Simulation summary

Crystal  Functional  Ideal work of separation [J/m^2]  Minimum atom–atom distance between film and substrate [Å]  Φ(film) − Φ(substrate) [eV]
cubic CoSi (100) on top of orthorhombic Pd2B (010)  r2SCAN+rVV10  2.79  1.98  0.0147